α-cristobalite SiO2(101) surface with a single-silanol density of 4.9 nm⁻², reaction O-SiMe3* + ZnEt2 → O-ZnEt* + SiMe3Et (inhibitor's displacement; following O-H* + SiMe3(NMe2) → O-SiMe3* + HNMe2; the grafted Si is bonded to one O of the surface), surface supercell of 1.63 nm²
functional: ωB97M-V//r²SCAN+rVV10
remark: not checked against measurements
E_ads before reaction (negative = bound): -0.75 eV
reaction energy with both reactants and products at infinite separation: 0.08 eV
ΔE_rxn from the separated reactants to the adsorbed products, prior to desorption: -0.50 eV
desorption energy E_des (gaseous product): 0.57 eV

Si(110):Cl, reaction SiH4(g) + Cl* → SiH3* + HCl(g) (exchange with a surface group; the two bonds swap partners) at a surface Si atom, surface supercell of 1.25 nm²
functional: ωB97M-V//r²SCAN+rVV10
remark: not checked against measurements; includes the strain of a crowded layer
E_ads before reaction (negative = bound): -0.19 eV
reaction energy with both reactants and products at infinite separation: 0.61 eV
ΔE_rxn from the separated reactants to the adsorbed products, prior to desorption: 0.42 eV
desorption energy E_des (gaseous product): 0.19 eV

2×1-reconstructed Si0.5Ge0.5(100) surface, one H per dimer atom, etch step (*Ge)2(*SiH)GeH + HCl(g) → (*Ge)(*SiH)GeHCl + *GeH (HCl breaking the Ge-Ge back bond), cell area 1.22 nm²
functional: HSE06-D3(BJ)//r²SCAN+rVV10
remark: not checked against measurements; one random arrangement of the alloy
E_ads before reaction (negative = bound): -0.25 eV
reaction energy ΔEr from the isolated reactants to the product: 0.12 eV